Computed values

crystal & symmetry & system & theory & nuclear quadrupole coupling constant (NQCC) of gallium-69 [MHz] & spin density integrated over the atom's Voronoi cell [electrons] \\
\hline
wurtzite GaN & P63mc & interstitial W, charge +1, spin 1/2, about Cs symmetry, nucleus: Ga with 2 N at 1.87 to 1.89 Å and 1 W at 2.34 Å, 2.34 Å from the atom with the most spin, mean of 2 alike & r2SCAN on HSE06 geometries & 98.2 & 0.048 \\